Crystal & Symmetry & Case & Method & Result \\
\hline
ZnAu$_{2}$ & I4/mmm, #139 & - & r²SCAN & Au 5d projected DOS at the Fermi level (states/eV per Au atom) 0.066; Zn 3d projected DOS at the Fermi level (states/eV per Zn atom) 0.006 \\
CuCoYLa & Amm2, #38 & - & r²SCAN & elastic stiffness C44 19.1 GPa; elastic stiffness C55 25.2 GPa; elastic stiffness C66 24.0 GPa \\
Zr$_{3}$Te & P2$_{1}$/m, #11 & - & r²SCAN & volume per atom 23.5 Å³ per atom \\
Sn$_{2}$FeO$_{2}$Cl$_{2}$ & C2/m, #12 & 119Sn Mössbauer effect & r2SCAN+rVV10 & chemical isomer shift of tin relative to SnO$_{2}$ or CaSnO$_{3}$ 3.38 mm/s; quadrupole splitting (QS) at the Sn site 1.89 mm/s; electric field gradient V$_{zz}$ at Sn -21.7 ×10²¹ V/m²; (V$_{xx}$ − V$_{yy}$)/V$_{zz}$ at the Sn site 0.57 \\
Sn$_{2}$SrF$_{6}$ & C2/c, #15 & - & r²SCAN & D$_{calc}$ 4.85 g/cm³ \\
ZnSi$_{23}$ & Pm$\bar{3}$n, #223 & - & r2SCAN shifted to the HSE06 gap & refractive index extrapolated to infinite wavelength 3.52; ε$_{∞}$ 12.4; refractive index at 589 nm 3.99; direct-transition absorption onset at α = 1 × 10⁴ cm⁻¹ 1.18 eV; computed offset of the absorption onset above the band gap 0.04 eV; direct-transition absorption onset at α = 10 × 10⁴ cm⁻¹ 1.68 eV \\
Bi$_{3}$La$_{4}$Se & P2/c, #13 & - & r2SCAN+rVV10 & mean net atomic charge of La from Bader analysis 1.56 e; mean net atomic charge of Bi from Bader analysis -1.59 e; mean net atomic charge of Se from Bader analysis -1.45 e \\
AlIr$_{2}$TaLa & I$\bar{4}$m2, #119 & - & r²SCAN & volume per atom 19.9 Å³ per atom \\